At the DFT (PBEsol) level, VTi2ZrN4 (#166) shows a softest optical mode frequency at q = 0 (negative if unstable) of 151.7 cm⁻¹. According to PET-OMat-S (machine-learned potential), GaNi2La2 (#65) has a softest optical mode frequency at q = 0 (negative if unstable) of 66.46 cm⁻¹. At the PET-OMAD-S (machine-learned potential) level, AgCa2N (#63) shows a softest optical mode frequency at q = 0 (negative if unstable) of 51.22 cm⁻¹. According to PET-OMat-S (machine-learned potential), InZnAsTe (#160) has a softest optical mode frequency at q = 0 (negative if unstable) of 40.49 cm⁻¹. According to MACE-MPA-0 (machine-learned potential), ordered Mg0.5Hg0.5O (#15) has a softest optical mode frequency at q = 0 (negative if unstable) of 45.77 cm⁻¹. According to DFT (PBEsol), Au3In5Sb (Imm2) has a softest optical mode frequency at q = 0 (negative if unstable) of 40.19 cm⁻¹. According to DFT (PBEsol), Ag3PtMg2O6 (#12) has a softest optical mode frequency at q = 0 (negative if unstable) of 79.87 cm⁻¹. According to PET-OMat-S (machine-learned potential), Zr5FeZn4 (P4/mmm) has a softest optical mode frequency at q = 0 (negative if unstable) of 37.73 cm⁻¹. According to DFT (PBEsol), MnCuGa (P63/mmc) has a softest optical mode frequency at q = 0 (negative if unstable) of 66.78 cm⁻¹. According to SevenNet-l3i5 (machine-learned potential), NbRuCu (I4mm) has a softest optical mode frequency at q = 0 (negative if unstable) of 158.2 cm⁻¹. At the PET-MAD-S 1.6 (machine-learned potential) level, CdNa2SiSe4 (#121) shows a softest optical mode frequency at q = 0 (negative if unstable) of 57.34 cm⁻¹. According to DFT (PBEsol), Ni2PdCo (#160) has a softest optical mode frequency at q = 0 (negative if unstable) of 80.72 cm⁻¹.